Simulation summary

Li4Si2SeS5 in Cm by HSE (remark: doubtful: it includes the strain energy of another functional's geometry) → energy of mixing ΔE$_{mix}$ (reference states: Li$_{2}$SiS$_{3}$ and Li$_{2}$SiSe$_{3}$, both in space group Cmc21) 0.701 meV per atom